DFT results

Within DFT (r2SCAN), an O atom (bonded to 1 In, 1 Ga and 1 Zn; 2.92 Å from the defect) at interstitial H (charge -1; as a hydroxyl; nearest metals Zn at 2.3 Å, Ga at 2.3 Å, Ga at 2.5 Å, Ga at 2.6 Å and Zn at 2.9 Å) in am-InGaZnO₄ (remark: such values missed their lab check; a learned potential made the glass; it may ionize in a larger cell; metals trap two of the electrons, and in HSE06 such forms are almost never as stable as charge +1) is found to have an electric quadrupole coupling constant C_Q of the O-17 nucleus of 4.45 MHz and a quadrupolar asymmetry parameter η_Q of 0.38.
Within DFT (r2SCAN), interstitial W in TaSi2 (P6222) (remark: not checked against measurements) is found to have a heat of solution of W from bulk tungsten of 5.73 eV.
the K + Au system (two neutral atoms in free space) (lowest electronic state found, classical scattering by the repulsive part of the potential, by centre-of-mass energy) was studied in scalar-relativistic LDA (remark: not checked against measurements), where its diffusion cross section at 100 eV equals 4.35 Å², its diffusion cross section at 300 eV equals 2.73 Å², its diffusion cross section at 1000 eV equals 1.51 Å² and its diffusion cross section at 3000 eV equals 0.791 Å².
Within r²SCAN+rVV10, the reaction O-H* + Si2H6 → O-SiH3* + SiH4 on amorphous SiO₂ surface bearing 4.1 OH groups per nm² (1.45 nm² cell) (remark: an unconfirmed saddle; one patch of a glass that a learned potential made; the slab has a lower form) is found to have a lower bound on the imaginary frequency of the transition state of 410 1/cm.
Pd replacing Ru at the I_2 fault, (0001) plane, in Ru (P6₃/mmc, hexagonal) was studied in DFT (r2SCAN) (remark: this method missed its lab check; the reference site may not be converged), where its change in fault energy per 1% of sites, estimated for a dilute random solid solution equals -19.0 mJ/m².
Within LAK on r²SCAN geometries, an In atom (bonded to 6 O at 2.12 to 2.39 Å) in amorphous In-Zn mixed oxide with a molar In-to-Zn ratio of 2:1 (defect-free, quenched sample 2) (remark: such values missed their lab check, which had only other elements; a learned potential made the glass) is found to have a nuclear quadrupole interaction constant C_Q(¹¹⁵In) of 220 MHz.
the gas-phase reaction Ir(EtCp)(CO)2 → Ir(EtCp)(CO) + CO was studied in ωB97M(2)//PBE0-D3(BJ) (remark: not checked against measurements; a ground state's spin is unsure), where its DH_298 (bond dissociation enthalpy) equals 294.6 kJ/mol.
Randomly distributed H interstitials in Ta (Im-3m, cubic) (12.0 per 100 lattice sites) was studied in DFT-PBEsol, where its mass density equals 16.8 g/cc and its volumetric strain with respect to the ideal crystal with an equal number of sites (error bar of at least 0.5 percentage points) equals 1.9 %.
Within PBEsol + Kubo-Greenwood, randomly distributed C interstitials in Al₂Cu (I4/mcm, tetragonal) (6.2 per 100 lattice sites, atoms at rest, averaged over directions) (remark: not checked against measurements) is found to have a ρ_0 of 55.7 μΩ·cm and a concentration-normalised residual resistivity of the defects of 9.0 μΩ cm per % of sites.
the gas-phase reaction AlH2(OH) → AlH(OH) + H was studied in a collision-limit estimate on PBE0-D3(BJ) (remark: not checked against measurements), where its log10 k_∞ (s⁻¹), upper bound, 200 °C equals -20.1, its log10 k_∞ (s⁻¹), upper bound, 300 °C equals -13.7 and its log10 k_∞ (s⁻¹), upper bound, 400 °C equals -9.2.
Within B2GP-PLYP-D3(BJ)//ωB97X-D3(BJ), the gas-phase ion-pair formation e⁻ + AsH(OMe) → AsH⁻ + OCH3⁺ (rearranged) + e⁻ (remark: not checked against measurements) is found to have a thermodynamic threshold energy at 0 K of 9.01 eV.
the Cd + Lu system (two neutral atoms in free space) (lowest electronic state found, relative to the separate atoms) was studied in scalar-relativistic r²SCAN (remark: not checked against measurements), where its interaction potential at an internuclear distance of 0.4 Å equals 7660.1 eV, its interaction potential at an internuclear distance of 0.45 Å equals 5293.6 eV, its interaction potential at an internuclear distance of 0.5 Å equals 3722.1 eV, its interaction potential at an internuclear distance of 0.6 Å equals 1991.5 eV, its interaction potential at an internuclear distance of 0.7 Å equals 1135.4 eV and its interaction potential at an internuclear distance of 0.8 Å equals 662.6 eV.
Ni(acac) adsorbed on Ni/Si-terminated NiSi(111) (acac: acetylacetonate) was studied in RPBE//rev-vdW-DF2 (remark: the same calculation in rev-vdW-DF2 missed its lab check), where its formation energy ΔE_f with respect to solid nickel and gaseous CH₄, H₂O and H₂ equals 5.03 eV.
AlN(10-10), with one OH on each top Al and one H on each top N, after adsorbing 6.5 HCl per nm² (0.93 nm² cell) was studied in HSE06//r²SCAN+rVV10 (remark: a rebuilt layer, which a real surface needn't reach; the starting surface has a lower form), where its E_VBM − E_vac for the upper half of the slab equals -7.24 eV and its vacuum-referenced CBM projected on the upper half of the slab equals -1.84 eV.
Within B2GP-PLYP-D3(BJ)//ωB97X-D3(BJ), the dissociation of CF₃CHO into CF₃CO and H in the gas phase (parent molecule: trifluoroacetaldehyde) (remark: not checked against measurements) is found to have a D_0 of 3.82 eV.
the 180° domain wall on the (10-10) plane in wurtzite MgSe (the zigzag inversion boundary IDB*) was studied in r²SCAN+rVV10, where its mean Mg bond length inside a domain equals 2.567 Å, its Mg mean bond length (domain wall) equals 2.564 Å and its average Mg bond length at the saddle point of domain-wall motion equals 2.550 Å.